Computed values

We ran PBE on V$_{6}$Co$_{8}$Ni$_{8}$Ge$_{7}$ (Fm$\bar{3}$m) and found that its total magnetic moment per atom is 0.13 μ_B/atom.
We ran PBE on Cu$_{2}$SiO$_{4}$ (I4$_{1}$/amd) (biaxial ε$_{∥}$ = +1.6%, (001) plane) and found that its total magnetic moment per atom is 0.27 μ_B/atom.